Relaxed structures from a DFT study of these cases:
- a Si vacancy with added 3 H near the interface of SiO2 on Si0.75Ge0.25(001) strained to Si
- a Si vacancy near the interface of SiO2 on Si0.75Ge0.25(001) strained to Si

They can include metastable forms and reference structures, such as a clean host or a free molecule. Learned potentials proposed many of the starting structures, and made any amorphous part.

A periodic cell (Ge20H9O69Si112, charge +1), relaxed in r2SCAN:
210
Lattice="10.8886 0 0 0 10.8886 0 0.5327 0.1803 30.2467" pbc="T T T"
O 2.829 8.208 0.14
O 8.345 2.725 0.239
Si 4.412 4.129 0.627
Si 1.667 7.115 0.569
Si 3.949 9.332 0.611
Si 1.29 1.291 0.697
Si 7.266 1.581 0.742
Si 7.467 7.388 0.744
Si 9.154 9.114 0.729
Si 9.459 3.795 0.822
Si 2.821 5.431 1.828
Si 0.112 8.219 1.944
Si 5.595 8.216 1.922
Si 2.841 0.053 1.952
Si 5.701 2.785 2.036
Si 8.338 5.538 1.955
Si 8.307 10.864 2.074
Si 0.065 2.626 2.165
Si 4.217 6.789 3.236
Si 4.232 1.419 3.301
Si 1.519 4.088 3.302
Si 1.485 9.566 3.322
Si 7.016 4.165 3.379
Si 9.723 6.824 3.355
Si 6.867 9.567 3.384
Si 9.629 1.292 3.498
Si 2.889 8.187 4.63
Si 2.897 2.775 4.687
Ge 0.161 5.427 4.74
Ge 5.548 5.46 4.718
Si 8.316 8.204 4.68
Ge 5.525 0.038 4.764
Si 8.329 2.771 4.758
Ge 0.141 10.835 4.817
Ge 1.54 1.409 6.121
Si 4.212 4.091 6.134
Ge 1.561 6.848 6.109
Ge 6.966 6.855 6.108
Si 4.169 9.519 6.113
Ge 6.945 1.428 6.152
Si 9.682 4.077 6.151
Si 9.625 9.494 6.164
Si 0.15 2.744 7.52
Si 5.561 2.767 7.533
Si 8.319 5.446 7.487
Si 2.895 5.452 7.523
Si 0.135 8.17 7.5
Si 5.571 8.213 7.483
Si 2.863 10.891 7.508
Si 8.303 10.902 7.516
Si 9.666 6.806 8.843
Si 4.198 1.396 8.862
Si 9.665 1.389 8.87
Si 1.537 4.071 8.87
Si 6.974 4.102 8.875
Si 4.242 6.858 8.868
Si 1.495 9.529 8.855
Si 6.918 9.559 8.863
Ge 11.03 5.426 10.222
Si 2.888 8.217 10.221
Si 8.318 8.196 10.165
Ge 11.017 10.892 10.249
Si 2.896 2.747 10.269
Si 8.3 2.735 10.252
Ge 5.578 5.431 10.269
Ge 5.531 10.919 10.263
Ge 1.572 6.8 11.6
Si 9.598 9.527 11.583
Ge 1.54 1.375 11.672
Ge 6.906 1.425 11.696
Si 9.714 4.049 11.652
Si 4.227 4.084 11.704
Ge 6.978 6.92 11.671
Si 4.159 9.578 11.671
Si 8.123 5.235 12.841
Si 10.98 8.139 12.837
Si 5.527 8.255 13.016
Si 8.229 10.829 12.988
Si 11.046 2.706 13.058
Si 2.902 5.444 13.07
Si 2.835 10.886 13.139
Si 5.549 2.787 13.156
H 10.096 7.19 13.573
Si 9.607 1.288 14.261
Si 1.378 9.389 14.303
Si 1.564 4.043 14.412
Si 4.253 6.886 14.386
Si 6.832 9.578 14.432
Si 4.176 1.42 14.56
Si 6.993 4.155 14.563
H 8.856 7.305 15.197
H 10.114 6.094 15.264
Si 10.877 10.721 15.588
Si 8.397 2.646 15.729
Si 2.771 8.145 15.707
Si 3.031 2.965 15.946
Ge 5.763 5.765 15.868
Si 8.083 8.32 15.937
Ge 5.548 10.94 15.93
Ge 11.154 5.246 15.967
O 1.093 0.817 16.299
Si 10.093 3.494 17.104
Si 4.212 4.594 17.101
Si 3.904 9.627 17.095
Si 9.396 9.774 17.139
Si 7.285 1.177 17.177
Si 1.82 6.562 17.169
O 2.33 2.578 17.433
Si 0.849 1.898 17.485
Ge 6.839 7.201 17.597
O 3.06 5.62 17.678
O 8.387 10.96 17.687
H 2.968 10.558 17.777
O 5.019 3.979 18.366
O 10.001 8.984 18.44
O 6.801 2.031 18.471
H 9.647 3.847 18.464
O 1.104 7.227 18.465
Si 5.228 8.572 18.659
O 0.425 1.08 18.81
Si 6.32 3.424 19.141
O 7.542 4.499 19.154
O 9.576 6.436 19.177
Si 10.628 7.686 19.199
Si 8.001 6.048 19.414
O 5.865 9.86 19.471
O 4.61 7.571 19.8
Si 10.974 1.19 20.39
O 5.855 3.129 20.638
O 9.375 1.135 20.708
O 11.03 8.135 20.694
O 0.697 2.592 20.877
O 7.753 6.351 20.996
Si 5.635 10.412 20.987
O 4.663 0.806 21.062
O 0.746 10.757 21.065
O 3.272 2.99 21.25
Si 4.511 7.689 21.42
Si 4.724 2.364 21.502
O 7.067 10.867 21.543
O 1.587 4.969 21.642
Si 10.954 9.419 21.683
Si 8.614 0.248 21.849
Si 1.788 3.349 21.796
O 2.997 7.3 21.818
O 4.936 9.206 21.825
O 9.378 9.713 21.938
O 5.496 6.66 22.171
Si 6.996 6.126 22.424
Si 2.311 6.059 22.598
O 6.998 4.566 22.875
O 5.216 2.552 23.032
O 0.814 9.106 23.067
O 8.721 1.016 23.257
O 1.517 2.813 23.292
O 3.478 5.234 23.356
O 7.647 6.995 23.623
O 1.312 6.625 23.728
Si 6.221 3.525 23.858
H 1.972 3.211 24.042
Si 0.646 8.005 24.236
O 9.985 7.719 24.477
Si 8.097 1.226 24.726
O 7.219 2.586 24.709
O 5.366 4.404 24.915
Si 3.929 5.13 24.896
Si 8.548 7.221 24.949
O 7.197 10.81 25.127
O 2.771 4.197 25.551
O 4.031 6.593 25.561
O 1.309 8.541 25.589
O 9.335 1.435 25.744
O 8.681 5.811 25.752
O 7.954 8.378 25.923
O 5.438 8.85 25.932
H 2.778 10.566 26.005
Si 6.883 9.575 26.139
O 0.759 2.705 26.383
Si 4.547 7.684 26.645
Si 2.131 9.427 26.664
Si 2.035 3.578 26.846
Si 10.159 2.245 26.865
O 9.353 3.614 27.213
Si 8.956 5.19 27.222
O 3.264 8.43 27.297
O 3.102 2.628 27.598
O 6.927 10.213 27.636
O 5.264 4.183 27.656
O 5.418 6.861 27.749
O 1.629 4.811 27.8
O 1.117 9.99 27.796
O 10.171 6.042 27.912
O 5.375 1.478 27.963
O 10.355 1.21 28.105
O 7.6 5.354 28.079
Si 4.561 2.842 28.252
Si 6.015 5.469 28.326
Si 6.16 0.263 28.704
Si 0.579 5.56 28.765
Si 11.027 10.79 28.799
O 9.917 9.761 29.399
O 1.378 6.769 29.487
O 5.113 10.226 29.527
H 7.719 7.326 29.558
O 7.232 0.961 29.687
O 4.426 3.13 29.845
O 10.933 4.489 29.845
O 5.753 5.399 29.934
H 2.344 2.411 29.95
O 0.943 0.359 30.124

A periodic cell (Ge20H9O69Si112, charge +1), relaxed in r2SCAN:
210
Lattice="10.8886 0 0 0 10.8886 0 0.5327 0.1803 30.2467" pbc="T T T"
O 2.813 8.191 0.144
O 8.33 2.703 0.237
Si 4.4 4.113 0.627
Si 1.653 7.097 0.576
Si 3.934 9.314 0.608
Si 1.278 1.276 0.698
Si 7.25 1.562 0.745
Si 7.45 7.37 0.737
Si 9.139 9.096 0.727
Si 9.445 3.774 0.816
Si 2.808 5.412 1.831
Si 8.319 5.517 1.943
Si 0.093 8.198 1.948
Si 5.58 8.196 1.919
Si 2.827 0.035 1.951
Si 5.685 2.766 2.038
Si 8.29 10.843 2.076
Si 0.049 2.608 2.164
Si 4.203 6.771 3.236
Si 4.217 1.397 3.303
Si 1.502 4.066 3.302
Si 1.47 9.547 3.319
Si 7.003 4.147 3.378
Si 9.698 6.793 3.352
Si 6.849 9.543 3.384
Si 9.614 1.27 3.496
Si 2.87 8.168 4.628
Si 2.879 2.752 4.687
Ge 0.138 5.4 4.74
Ge 5.532 5.439 4.718
Si 8.296 8.177 4.678
Si 8.313 2.748 4.757
Ge 0.126 10.813 4.816
Ge 5.508 10.903 4.766
Ge 1.523 1.384 6.124
Si 4.194 4.069 6.13
Ge 1.535 6.826 6.099
Ge 6.944 6.834 6.115
Si 4.149 9.495 6.115
Ge 6.929 1.406 6.15
Si 9.664 4.045 6.161
Si 9.609 9.464 6.155
Si 0.138 2.707 7.537
Si 5.546 2.748 7.529
Si 2.868 5.437 7.504
Si 8.299 5.419 7.492
Si 11.004 8.145 7.497
Si 5.544 8.193 7.492
Si 2.849 10.871 7.513
Si 8.291 10.868 7.506
Si 9.651 6.785 8.842
Si 9.631 1.342 8.876
Si 4.184 1.375 8.862
Si 1.529 4.055 8.865
Si 6.949 4.074 8.872
Si 4.211 6.815 8.865
Si 1.476 9.498 8.859
Si 6.903 9.54 8.861
Si 8.296 2.709 10.242
Ge 10.992 5.378 10.216
Si 8.271 8.146 10.163
Si 2.883 8.212 10.227
Si 2.892 2.738 10.267
Ge 5.561 5.429 10.255
Ge 5.528 10.911 10.264
Ge 11.028 10.858 10.281
Si 9.66 4.01 11.63
Ge 1.546 6.73 11.607
Ge 6.947 6.838 11.647
Si 9.505 9.498 11.603
Ge 1.539 1.376 11.687
Ge 6.888 1.43 11.697
Si 4.228 4.076 11.694
Si 4.167 9.564 11.68
Si 0.278 8.345 12.696
Si 8.342 5.412 12.94
Si 11.038 2.726 13.044
Si 5.559 8.237 12.998
Si 8.208 10.855 13.015
Si 2.929 5.437 13.088
Si 2.892 10.933 13.136
Si 5.58 2.832 13.172
H 9.34 6.321 13.578
Si 9.616 1.306 14.266
Si 1.432 9.438 14.342
Si 1.568 4.049 14.412
Si 4.285 6.891 14.388
Si 6.829 9.577 14.439
Si 7.055 4.201 14.502
Si 4.219 1.466 14.574
H 8.971 7.409 15.215
H 10.283 6.283 15.325
Si 10.887 10.756 15.599
Si 8.405 2.686 15.72
Si 2.814 8.148 15.717
Ge 5.81 5.759 15.854
Si 8.121 8.365 15.947
Ge 5.576 10.963 15.94
Si 3.046 2.996 15.959
Ge 0.333 5.294 15.982
O 1.1 0.868 16.292
Si 10.104 3.547 17.083
Si 4.254 4.619 17.105
Si 3.934 9.646 17.097
Si 7.321 1.209 17.184
Si 1.875 6.572 17.205
Si 9.42 9.809 17.162
O 2.343 2.611 17.445
Si 0.855 1.946 17.483
Ge 6.874 7.207 17.584
O 8.433 0.121 17.709
O 3.139 5.669 17.714
H 2.98 10.562 17.777
H 9.659 3.904 18.442
O 5.054 3.986 18.364
O 6.832 2.047 18.486
O 1.139 7.249 18.485
O 10.032 9.005 18.45
Si 5.264 8.582 18.653
O 0.416 1.115 18.797
Si 6.349 3.439 19.15
O 7.57 4.516 19.167
O 9.602 6.458 19.189
Si 10.657 7.705 19.21
Si 8.027 6.066 19.419
O 5.893 9.873 19.466
O 4.649 7.58 19.795
Si 10.978 1.217 20.382
O 5.872 3.148 20.644
O 9.381 1.165 20.714
O 11.053 8.155 20.706
O 0.707 2.618 20.863
O 4.673 0.823 21.044
O 7.768 6.367 21
Si 5.648 10.43 20.978
O 0.752 10.782 21.054
O 3.283 3.007 21.241
Si 4.532 7.704 21.414
Si 4.734 2.378 21.495
O 7.075 10.891 21.544
O 1.601 4.99 21.627
Si 10.964 9.446 21.683
Si 8.621 0.27 21.849
Si 1.798 3.37 21.783
O 3.015 7.316 21.804
O 4.948 9.224 21.815
O 9.386 9.734 21.927
O 5.51 6.678 22.177
Si 7.008 6.136 22.426
Si 2.322 6.08 22.585
O 7.001 4.576 22.88
O 5.219 2.559 23.029
O 0.814 9.141 23.074
O 8.725 1.023 23.265
O 1.521 2.833 23.277
O 3.48 5.25 23.354
O 7.663 7.003 23.625
O 1.318 6.651 23.707
Si 6.22 3.532 23.858
H 1.975 3.226 24.031
Si 0.654 8.026 24.231
O 9.997 7.731 24.486
Si 8.089 1.226 24.729
O 7.215 2.589 24.711
O 5.36 4.407 24.915
Si 3.923 5.132 24.895
Si 8.559 7.227 24.953
O 7.187 10.81 25.125
O 2.762 4.194 25.542
O 4.019 6.59 25.571
O 1.327 8.55 25.585
O 9.322 1.427 25.755
O 8.688 5.815 25.753
O 7.959 8.382 25.925
O 5.438 8.837 25.931
H 2.783 10.578 26.029
Si 6.879 9.572 26.137
O 0.751 2.696 26.376
Si 4.543 7.68 26.651
Si 2.134 9.431 26.672
Si 2.026 3.573 26.837
Si 10.153 2.239 26.868
O 9.35 3.611 27.214
Si 8.951 5.187 27.222
O 3.267 8.433 27.306
O 3.092 2.623 27.589
O 6.916 10.206 27.635
O 5.256 4.172 27.656
O 1.616 4.803 27.793
O 5.409 6.853 27.756
O 1.108 9.98 27.8
O 10.16 6.037 27.922
O 5.359 1.465 27.964
O 10.352 1.206 28.11
O 7.59 5.346 28.074
Si 4.549 2.832 28.249
Si 6.007 5.457 28.327
Si 6.144 0.249 28.704
Si 0.569 5.544 28.766
Si 11.016 10.779 28.801
O 9.904 9.75 29.398
O 1.369 6.749 29.493
H 7.701 7.317 29.55
O 5.096 10.208 29.523
O 7.213 0.944 29.691
O 4.409 3.119 29.843
O 10.923 4.465 29.84
H 2.329 2.393 29.947
O 5.746 5.381 29.936
O 0.929 0.34 30.131

A periodic cell (Ge20H9O69Si112, net moment 1 μB), relaxed in r2SCAN:
210
Lattice="10.8886 0 0 0 10.8886 0 0.5327 0.1803 30.2467" pbc="T T T"
O 2.814 8.203 0.138
O 8.33 2.715 0.233
Si 4.398 4.122 0.631
Si 1.654 7.11 0.579
Si 3.935 9.325 0.615
Si 1.278 1.288 0.702
Si 7.251 1.573 0.748
Si 7.449 7.385 0.743
Si 9.14 9.109 0.731
Si 9.442 3.787 0.822
Si 2.807 5.424 1.834
Si 8.319 5.531 1.948
Si 0.095 8.212 1.948
Si 5.579 8.21 1.927
Si 2.827 0.047 1.954
Si 5.684 2.778 2.039
Si 8.291 10.857 2.079
Si 0.047 2.62 2.167
Si 4.202 6.783 3.244
Si 4.216 1.412 3.306
Si 1.499 4.082 3.307
Si 1.47 9.561 3.326
Si 7 4.158 3.382
Si 9.7 6.813 3.352
Si 6.851 9.559 3.39
Si 9.613 1.285 3.504
Si 2.87 8.181 4.638
Si 2.877 2.768 4.69
Ge 0.135 5.424 4.741
Ge 5.533 5.453 4.727
Si 8.299 8.192 4.686
Ge 5.508 0.031 4.769
Si 8.311 2.763 4.764
Ge 0.126 10.828 4.824
Ge 1.523 1.404 6.131
Si 4.189 4.084 6.138
Ge 1.532 6.843 6.111
Ge 6.949 6.847 6.123
Si 4.155 9.51 6.121
Ge 6.928 1.417 6.159
Si 9.66 4.073 6.159
Si 9.61 9.479 6.168
Si 11.018 2.741 7.529
Si 5.543 2.762 7.534
Si 8.299 5.436 7.507
Si 2.864 5.453 7.517
Si 5.55 8.203 7.5
Si 11.004 8.163 7.516
Si 2.848 10.884 7.515
Si 8.291 10.885 7.519
Si 4.186 1.387 8.865
Si 9.638 1.379 8.869
Si 1.514 4.075 8.878
Si 6.939 4.09 8.885
Si 4.207 6.839 8.87
Si 9.651 6.797 8.865
Si 1.48 9.528 8.869
Si 6.917 9.54 8.876
Si 2.869 8.21 10.239
Si 8.295 8.168 10.204
Si 2.881 2.748 10.265
Si 8.292 2.729 10.253
Ge 5.55 5.447 10.267
Ge 11.001 5.407 10.255
Ge 5.528 10.912 10.261
Ge 11.001 10.898 10.258
Ge 1.542 6.798 11.625
Si 9.599 9.519 11.592
Ge 1.533 1.385 11.682
Ge 6.892 1.417 11.698
Si 9.648 4.034 11.655
Si 4.208 4.079 11.697
Ge 6.952 6.837 11.664
Si 4.167 9.572 11.676
Si 11.034 8.215 12.884
Si 11.024 2.727 13.049
Si 8.243 5.338 12.994
Si 5.55 8.234 12.996
Si 8.236 10.83 12.983
Si 2.898 5.449 13.075
Si 2.872 10.921 13.136
Si 5.526 2.778 13.159
H 10.215 7.42 13.826
H 9.087 6.162 13.884
Si 9.617 1.283 14.265
Si 1.454 9.449 14.312
Si 1.514 4.091 14.418
Si 4.269 6.884 14.385
Si 6.886 9.527 14.418
Si 6.964 4.108 14.503
Si 4.179 1.437 14.563
H 10.124 6.344 15.549
Si 10.905 10.73 15.592
Si 8.387 2.651 15.713
Si 2.796 8.143 15.716
Ge 5.787 5.734 15.841
Si 8.195 8.279 15.902
Ge 5.592 10.928 15.915
Si 3.012 3.001 15.955
Ge 11.153 5.315 16.029
O 1.1 0.848 16.311
Si 10.075 3.521 17.09
Si 4.234 4.611 17.103
Si 3.955 9.617 17.086
Si 9.425 9.77 17.136
Si 7.325 1.171 17.177
Si 1.864 6.567 17.216
O 2.32 2.618 17.449
Si 0.839 1.936 17.481
Ge 6.904 7.181 17.543
O 3.119 5.651 17.73
O 8.432 10.966 17.704
H 3.034 10.546 17.796
O 5.043 3.959 18.354
O 6.829 2.015 18.482
H 9.627 3.828 18.462
O 1.148 7.245 18.512
O 10.023 8.983 18.451
Si 5.292 8.558 18.635
O 0.418 1.113 18.809
Si 6.341 3.412 19.133
O 7.559 4.491 19.173
O 9.605 6.43 19.195
Si 10.649 7.688 19.209
Si 8.022 6.045 19.4
O 5.914 9.846 19.469
O 4.674 7.557 19.785
Si 10.966 1.204 20.384
O 5.861 3.124 20.632
O 9.368 1.149 20.712
O 11.028 8.138 20.715
O 0.688 2.6 20.893
O 4.667 0.799 21.041
O 7.763 6.353 20.989
Si 5.647 10.409 20.971
O 0.737 10.769 21.059
O 3.272 2.98 21.247
Si 4.537 7.684 21.397
Si 4.729 2.356 21.486
O 1.597 4.973 21.629
O 7.063 10.88 21.561
Si 10.95 9.432 21.683
Si 1.792 3.353 21.793
O 3.016 7.297 21.783
O 4.944 9.204 21.81
Si 8.611 0.26 21.851
O 9.374 9.725 21.944
O 5.506 6.66 22.177
Si 7.007 6.123 22.412
Si 2.322 6.069 22.573
O 7.001 4.563 22.872
O 5.218 2.544 23.021
O 0.809 9.134 23.074
O 8.724 1.026 23.262
O 1.525 2.83 23.296
O 3.479 5.242 23.348
O 7.657 6.989 23.618
O 1.325 6.646 23.7
Si 6.216 3.522 23.847
H 1.982 3.236 24.04
Si 0.651 8.015 24.226
O 9.994 7.712 24.475
Si 8.091 1.228 24.726
O 7.21 2.586 24.709
O 5.356 4.397 24.905
Si 3.925 5.132 24.887
Si 8.553 7.219 24.944
O 7.194 10.811 25.126
O 2.761 4.208 25.544
O 4.03 6.593 25.557
O 1.312 8.536 25.587
O 9.327 1.435 25.748
O 8.681 5.812 25.752
O 7.959 8.381 25.914
O 5.44 8.843 25.931
H 2.774 10.565 26.011
Si 6.883 9.573 26.138
O 0.754 2.706 26.378
Si 4.547 7.68 26.644
Si 2.127 9.423 26.665
Si 2.03 3.581 26.841
Si 10.155 2.245 26.867
O 9.348 3.614 27.212
Si 8.953 5.19 27.223
O 3.264 8.428 27.294
O 3.101 2.628 27.581
O 6.921 10.209 27.634
O 5.267 4.174 27.651
O 5.413 6.853 27.746
O 1.623 4.807 27.801
O 1.108 9.982 27.793
O 10.17 6.04 27.909
O 5.363 1.468 27.962
O 10.354 1.207 28.102
O 7.596 5.353 28.077
Si 4.556 2.837 28.249
Si 6.011 5.461 28.328
Si 6.149 0.254 28.707
Si 0.571 5.553 28.77
Si 11.02 10.784 28.801
O 9.907 9.759 29.397
O 1.37 6.761 29.491
O 5.101 10.212 29.522
H 7.696 7.338 29.554
O 7.219 0.955 29.687
O 4.411 3.13 29.838
O 10.915 4.476 29.837
O 5.743 5.389 29.932
H 2.329 2.408 29.952
O 0.94 0.353 30.12

A periodic cell (Ge20H9O69Si112, charge -1), relaxed in r2SCAN:
210
Lattice="10.8886 0 0 0 10.8886 0 0.5327 0.1803 30.2467" pbc="T T T"
O 2.818 8.201 0.139
O 8.332 2.711 0.234
Si 4.4 4.122 0.638
Si 1.657 7.108 0.585
Si 3.938 9.323 0.62
Si 1.282 1.288 0.707
Si 7.454 7.384 0.749
Si 9.144 9.109 0.737
Si 7.252 1.571 0.754
Si 9.443 3.784 0.826
Si 2.809 5.422 1.84
Si 5.582 8.209 1.933
Si 2.829 0.044 1.959
Si 5.686 2.776 2.044
Si 8.322 5.528 1.954
Si 0.099 8.209 1.953
Si 8.292 10.855 2.085
Si 0.048 2.617 2.171
Si 4.218 1.408 3.313
Si 1.501 4.078 3.313
Si 4.205 6.781 3.251
Si 1.473 9.558 3.333
Si 7.003 4.155 3.389
Si 9.704 6.809 3.357
Si 6.854 9.556 3.399
Si 9.615 1.282 3.511
Si 2.872 8.177 4.646
Si 2.879 2.764 4.698
Ge 5.536 5.451 4.736
Si 8.303 8.187 4.692
Ge 5.51 0.029 4.779
Si 8.312 2.76 4.773
Ge 0.139 5.42 4.751
Ge 0.128 10.825 4.831
Ge 1.526 1.399 6.139
Si 4.192 4.08 6.146
Ge 1.537 6.839 6.122
Ge 6.955 6.843 6.131
Si 4.158 9.506 6.131
Ge 6.931 1.414 6.17
Si 9.663 4.067 6.169
Si 9.614 9.473 6.175
Si 11.02 2.734 7.538
Si 5.545 2.76 7.546
Si 2.869 5.448 7.529
Si 8.303 5.431 7.518
Si 5.557 8.2 7.508
Si 11.008 8.158 7.528
Si 2.849 10.879 7.526
Si 8.293 10.876 7.526
Si 4.188 1.383 8.875
Si 9.641 1.366 8.877
Si 1.515 4.071 8.887
Si 6.942 4.087 8.899
Si 4.218 6.835 8.879
Si 9.653 6.794 8.877
Si 1.484 9.522 8.884
Si 6.918 9.537 8.891
Si 2.886 8.209 10.248
Si 8.296 8.164 10.218
Si 2.881 2.743 10.274
Si 8.291 2.712 10.258
Ge 11.003 5.402 10.265
Ge 5.561 5.452 10.287
Ge 5.528 10.91 10.276
Ge 10.995 10.884 10.275
Ge 1.557 6.795 11.622
Si 9.591 9.508 11.62
Ge 1.534 1.375 11.687
Ge 6.899 1.406 11.719
Si 9.645 4.016 11.654
Si 4.214 4.074 11.704
Ge 6.96 6.844 11.695
Si 4.181 9.564 11.702
Si 11.044 8.196 12.885
Si 11.021 2.716 13.048
Si 8.257 5.327 12.999
Si 5.585 8.264 13.043
Si 8.211 10.804 13.02
Si 2.905 5.449 13.077
Si 2.869 10.915 13.146
Si 5.532 2.781 13.17
H 10.234 7.38 13.815
H 9.136 6.143 13.858
Si 9.613 1.273 14.262
Si 1.437 9.45 14.318
Si 1.516 4.083 14.407
Si 4.279 6.888 14.386
Si 6.961 4.124 14.519
Si 6.925 9.502 14.531
Si 4.175 1.441 14.567
H 10.106 6.316 15.53
Si 10.861 10.701 15.61
Si 8.372 2.638 15.708
Si 2.791 8.141 15.708
Si 8.388 8.114 15.738
Si 3.007 3.008 15.932
Ge 5.795 5.764 15.866
Ge 5.558 10.928 15.912
Ge 11.143 5.297 15.999
O 1.077 0.812 16.32
Si 10.068 3.51 17.072
Si 4.221 4.622 17.088
Si 3.933 9.613 17.1
Si 9.311 9.711 17.08
Si 7.289 1.162 17.172
Si 1.842 6.558 17.187
O 2.308 2.611 17.419
Si 0.827 1.927 17.461
Ge 6.962 7.277 17.482
O 3.099 5.651 17.724
O 8.379 10.947 17.697
H 2.984 10.519 17.806
O 5.007 3.947 18.346
H 9.626 3.827 18.445
O 9.965 8.985 18.428
O 6.817 2.025 18.48
O 1.118 7.254 18.471
Si 5.317 8.563 18.616
O 0.43 1.141 18.821
Si 6.323 3.427 19.109
O 7.53 4.514 19.14
O 9.593 6.423 19.19
Si 10.615 7.697 19.163
Si 7.993 6.075 19.351
O 5.911 9.863 19.468
O 4.71 7.561 19.786
Si 10.952 1.22 20.38
O 5.852 3.149 20.621
O 9.352 1.163 20.708
O 11.018 8.147 20.674
O 0.662 2.609 20.925
O 4.653 0.819 21.031
O 7.74 6.361 20.96
Si 5.634 10.427 20.958
O 0.715 10.781 21.06
O 3.259 2.994 21.243
Si 4.55 7.701 21.389
Si 4.722 2.376 21.466
O 1.59 4.982 21.64
Si 10.925 9.43 21.644
O 7.04 10.908 21.574
Si 8.597 0.262 21.834
Si 1.783 3.361 21.798
O 3.028 7.301 21.774
O 4.928 9.228 21.807
O 9.347 9.719 21.911
O 5.514 6.699 22.21
Si 7.016 6.141 22.39
Si 2.331 6.081 22.566
O 6.999 4.583 22.867
O 5.21 2.563 23.007
O 0.775 9.131 23.044
O 8.736 1.004 23.261
O 1.538 2.846 23.31
O 3.484 5.249 23.347
O 7.705 6.991 23.594
O 1.343 6.662 23.702
Si 6.216 3.533 23.828
H 2.011 3.257 24.04
Si 0.663 8.033 24.213
O 10.023 7.712 24.533
Si 8.092 1.231 24.713
O 7.213 2.589 24.683
O 5.361 4.396 24.905
Si 3.933 5.137 24.883
Si 8.564 7.222 24.94
O 7.189 10.821 25.132
O 2.768 4.216 25.549
O 1.36 8.591 25.544
O 4.039 6.595 25.56
O 9.324 1.445 25.742
O 8.67 5.814 25.757
O 7.95 8.383 25.902
O 5.435 8.851 25.939
Si 6.882 9.579 26.136
H 2.816 10.597 26.067
O 0.757 2.709 26.381
Si 4.549 7.681 26.648
Si 2.145 9.44 26.669
Si 2.034 3.585 26.84
Si 10.156 2.247 26.862
O 9.352 3.617 27.212
Si 8.954 5.193 27.224
O 3.263 8.423 27.301
O 3.106 2.632 27.581
O 6.924 10.209 27.636
O 5.274 4.174 27.653
O 5.419 6.854 27.748
O 1.625 4.808 27.804
O 1.1 9.974 27.786
O 10.173 6.042 27.908
O 5.364 1.467 27.965
O 10.354 1.203 28.094
O 7.6 5.352 28.086
Si 4.56 2.838 28.252
Si 6.015 5.462 28.333
Si 6.152 0.252 28.71
Si 0.572 5.553 28.774
Si 11.021 10.783 28.798
O 9.909 9.762 29.401
O 1.371 6.758 29.495
O 5.103 10.209 29.523
H 7.703 7.338 29.559
O 7.221 0.954 29.689
O 4.416 3.131 29.839
O 10.912 4.474 29.835
O 5.744 5.39 29.935
H 2.335 2.411 29.961
O 0.951 0.357 30.107
